Computed values

| compound | symmetry | system | method | remark | result |
|---|---|---|---|---|---|
| Mn2 O6 Ta1 | #102 | - | r2SCAN | - | volume 10 Å3/atom |
| As2 S2 Te1 | #9 | (201) surface plane | r²SCAN+rVV10 | - | surface energy γ 0.2 J/m^2 |
| CrS | P63/mmc | (010) surface | r2SCAN | - | surface energy γ 0.6 J/m^2 |
| MnRu3Si4 | P21 | - | r2SCAN | - | calculated density 7.58 g cm⁻³; cohesion energy 5.68 eV per atom; total DOS at the Fermi energy 0.088 per eV per atom |
| Ir1 Mn1 Rh1 | #123 | (110) surface plane | r2SCAN | - | surface energy γ 2.5 J/m^2 |
| Cu1 O2 Pd1 | #98 | - | r²SCAN+U | - | calculated density 7.22 g cm⁻³ |
| CmPS3 | P21/c | - | r²SCAN+rVV10 | - | ΔHf -1.3 eV per atom |
| FeNi7 | Fm-3m | - | r2SCAN | - | bulk elastic modulus 215 GPa |
| FeRh3Bi8 | Cm | - | r²SCAN+rVV10 | - | maximum magnetic moment on an individual atom 2.54 μB; spontaneous magnetization 0.00 T; absolute value of the spin polarization at EF 0.00 %; E(lowest non-FM order) − E(FM) -30 meV per magnetic atom |
| N5 Nb1 Sr1 Zr2 | #194 | - | r2SCAN | - | computed energy band gap 0.0 eV |
| B1 Ca1 F1 Mg1 O3 | #62 | - | HSE06 | - | computed energy band gap 6.4 eV |
| InGa3N4 | Pmn21 | - | r2SCAN | - | calculated density 6.41 g cm⁻³; decomposition energy ΔEd (compound minus competing phases) 19 meV atom⁻¹; cohesion energy 4.26 eV per atom |
| Cu5AlO4 | P-3m1 | - | r2SCAN | - | calculated density 6.00 g cm⁻³; decomposition energy ΔEd (compound minus competing phases) 81 meV atom⁻¹; cohesion energy 4.58 eV per atom |
| As2 Ge4 S1 | #166 | - | r²SCAN+rVV10 | - | calculated density 5.69 g cm⁻³; decomposition energy ΔEd (compound minus competing phases) 189 meV atom⁻¹; cohesion energy 3.57 eV per atom; total DOS at the Fermi energy 0.16 per eV per atom |
| Cr1 Gd1 Ni1 Si4 Sm1 | #59 | - | r2SCAN | 4f moments left out | maximum magnetic moment on an individual atom 7.09 μB; spontaneous magnetization 0.00 T; absolute value of the spin polarization at EF 0.00 %; E(lowest non-FM order) − E(FM) -135 meV per magnetic atom |
| As4 Te4 | #2 | no spin | r²SCAN+rVV10 | - | ΔHf 0.1 eV per atom |